Computed values

a mean-field microkinetic model on rev-vdW-DF2 (worse than guessing on published processes) run on Pt deposition on the (111) face of Pt via thermal ALD half-cycles of Pt(acac)2 and N₂H₄, doses: 10 Pa for 2 s then 100 Pa for 10 s, with 5 s purges, acac: acetylacetonate (remark: this model missed its lab check; the model has no sink for the precursor's carbon, so any that stays limits growth; no growth of Pt, with solid C favoured; that may be false, as this functional puts deposition too far uphill) finished: net Pt growth per cycle (100 °C) = 0.060 atoms/nm²